DFT results

[N12-SX] MgVO3 (Cmcm, orthorhombic), (110) face, 4.7 Å thick film: maximum site-projected spin moment = 0.815 μB
[GGA-PBEsol] Cs2LiFeCl6, (110) film, about 14 Å thick, with F for the outermost Cl: maximum site-projected spin moment = 3.876 μB